r2SCAN run on amorphous InGaZnO4 of low density (4.75 g/cm³), O atom (bonded to 1 In, 1 Ga and 1 Zn; 3.31 Å from the defect) at an O vacancy (charge 0; the missing O was bonded to 1 In and 3 Zn; nearest metals Zn at 1.6 Å, In at 1.6 Å, Zn at 2.3 Å, Zn at 3.0 Å and Zn at 3.1 Å) (remark: not checked against measurements; a learned potential made the glass; includes a lasting rearrangement of the glass; with the core hole its sign may differ) finished: initial-state oxygen 1s core-electron binding energy minus its mean value in the film without defects = 0.24 eV, initial-state chemical shift of the O 1s XPS binding energy from the same atom's defect-free value = 0.13 eV